Simulation summary

| Formula | Symmetry | Functional | r2SCAN k-linear spin-splitting coefficient at the CBM [eV Å] | Rashba-like share of the spin pattern at the bottom of the conduction band (r2SCAN meta-GGA) [%] | Valley splitting Δ_v of the valence band edge at the r²SCAN level [meV] |
|---|---|---|---|---|---|
| tetragonal CdAl2GeAs4 | No. 121 | r2SCAN with spin-orbit coupling | 0.05 | 0.00 | 0.000 |